First-principles data

According to r2SCAN, a neutral Nb vacancy (site 3 of 5) in TaNb14Mo (P4/mmm) (32-atom cell, from the pure elements) has a formation energy E_f of 2.8 eV.

According to r²SCAN+SOC, the (10-10) surface of CaCuIn (P-62m) (12.7 Å film) has a vacuum work function of 2.8 eV.

At the PBEsol+D3 level, BaAu12 (C2/m) (remark: doubtful) shows a DOS within ~0.4 eV of E_F of 0.237 states/eV per atom.

According to DSH, the neutral point defect Va_Cl in cubic ordered CsCl0.75Br0.25 (Pm-3m) (32 atoms/cell) has a calculated maximum gap around the Fermi energy of 5.405 eV, a calculated HOMO-LUMO gap of 1.959 eV, a total magnetization of the cell of 1 μB and a highest spin moment of any atom of 0.020 μB.